Simulation summary

We ran LAK on r2SCAN geometries on a Ga atom (neighbours O at 1.82, 1.87, 1.88 and 1.89 Å; nearest metal Zn at 3.10 Å; 2.37 Å from the defect) at interstitial H (charge +1; as a hydroxyl; nearest metals Ga at 2.4 Å, Zn at 2.5 Å, Ga at 2.7 Å, Ga at 3.4 Å and Zn at 3.5 Å) in low-density a-InGaZnO4 model with ρ = 5.24 g·cm⁻³ (remark: such values missed their lab check; a learned potential made the glass) and found that its quadrupole coupling C_Q of ⁷¹Ga is 11.6 MHz and its field-gradient asymmetry η is 0.72.